1. ordered In0.8Ga0.2P [Imm2, no. 44]: r²SCAN calculated minimum direct energy gap 1.150 eV; vs experiment: In0.8Ga0.2P (alloy, F-43m): band gap = 1.54 eV (single crystal, 300 K, direct, absorption)
2. Sr2NiMoO6 [Fm-3m]: LDA magnetization M 0.20 μ_B/atom
3. Ga3As2Sb [I-4m2]: r²SCAN average volume per atom 24.8 Å³ per atom
4. MnFe5Co [Cm, no. 8]: GGA-PBE minimum distance from Co to its nearest neighbors 2.443 angstrom, largest Co–ligand distance in the first coordination shell 2.459 angstrom
5. Ga2AlSbAs2 [Cm]: MS2 hole conductivity effective mass (directional harmonic mean) 0.151 m₀
6. ordered Al0.25In0.75N [Cm, no. 8]: mBJ calculated electronic band gap 1.47 eV
7. ordered Ga0.5Al0.5Sb [C2/m, no. 12], +2% biaxial strain in the (001) plane, other dimensions held: GGA-PBE (remark: doubtful: the k-mesh, or the interpolation on it, may be too coarse) density of states within about 0.2 eV of the Fermi energy 0.383 states/eV per atom, mean Fermi speed 8.758 10⁵ m/s
8. ordered Na0.5Li0.5Ta0.5Nb0.5O3 [R3, no. 146]: LDA (remark: without LO-TO splitting) top zone-centre optical mode 924 cm-1
9. CuGaTi2O6 [P4/mmm, no. 123]: LDA magnetization M 0.00 μ_B/atom
10. Rb3HI2 [P4/mmm]: PET-OMat-S+D3(BJ) (machine-learned potential) average volume per atom 47.0 Å³ per atom
11. InAlO3 [P63/mmc, no. 194]: GW (G₀W₀@PBE) calculated minimum direct energy gap 4.130 eV
12. Zr2MnP2 [P63/mmc, no. 194]: GGA-PBE cell length a 3.967 angstrom, cell parameter along the c axis 11.87 angstrom
13. GdRuGe [Pnma]: PBE+U formation energy -0.64 eV per atom
14. ZnGeN2 [R3m]: PW91 Voigt–Reuss–Hill shear modulus 66.56 GPa, Hill-averaged Young's modulus 173.4 GPa, single-crystal elastic constant C11 255.1 GPa, single-crystal elastic constant C12 114.9 GPa, single-crystal elastic constant C13 72.44 GPa, single-crystal elastic constant C33 288.8 GPa
15. Mo2S3Se [Pmn21]: rev-vdW-DF2 average volume per atom 18.9 Å³ per atom
16. GeSiCSn [Pmn21], -3% uniaxial strain along [100]: GGA-PBEsol density of states within about 0.2 eV of the Fermi energy 0.293 states/eV per atom, applied uniaxial stress (σ > 0 for tension) -6.719 GPa
17. Cd3Hg3SSe5 [P3m1]: Stillinger-Weber (force field) Voigt–Reuss–Hill shear modulus 25.63 GPa, Hill-averaged Young's modulus 66.41 GPa, single-crystal elastic constant C11 90.17 GPa, single-crystal elastic constant C12 37.40 GPa, single-crystal elastic constant C13 34.26 GPa, single-crystal elastic constant C33 94.83 GPa
18. C2Si3 [Cm, no. 8]: PET-MAD-S 1.6 (machine-learned potential) formation energy 0.05 eV per atom
19. Al3PAsSb [Imm2, no. 44]: GW (G₀W₀@PBE) calculated minimum direct energy gap 1.926 eV
20. Ti4Co7Ge6 [Im-3m, no. 229]: r²SCAN density of states within about 0.4 eV of the Fermi energy 0.541 states/eV per atom
21. ordered Hf0.25Zr0.25Ti0.5S2 [Amm2, no. 38]: GGA-PBE density ρ 4.403 g/cm3, mean distance to the closest neighbouring atom 2.479 angstrom, cell length a 4.361 angstrom, unit-cell edge length b 8.532 angstrom, cell parameter along the c axis 12.61 angstrom, average of the 2 shortest interatomic distances from the S site 2.485 angstrom
22. Ba2Sc2CoO6 [Fmmm, no. 69]: PBE+U cell length a 5.619 angstrom, unit-cell edge length b 5.666 angstrom, cell parameter along the c axis 22.27 angstrom
23. HfSiCSn [Pmm2, no. 25]: GGA-PBEsol formation energy 0.38 eV per atom
24. Al2AsPO8 [P222], -0.8% biaxial strain in the (100) plane: SevenNet-0+D3(BJ) (machine-learned potential) strain energy 0.610 meV/atom, half-trace of the in-plane stress tensor (compression negative) -0.863 GPa